DFT results

[r2SCAN meta-GGA] Nb2Pt9Zn [#123]: E_f = -0.6 eV per atom
[r²SCAN+U] manganese(II) arsenate (Mn3(AsO4)2) [#14]: effective mass of holes in the b direction = 1.5 m_0, hole effective mass mh* normal to the (001) plane = 12 m_0, hole effective mass along the a axis = 23 m_0
[r²SCAN+SOC] NbCo2Ru [#123]: μ_orb of Co (spins ∥ c) = 0.069 μ_B, orbital moment μL of Co for spins parallel to the a axis = 0.065 μ_B
[r²SCAN+rVV10] SrAgTeBr [#166]: volume per atom = 31 Å3/atom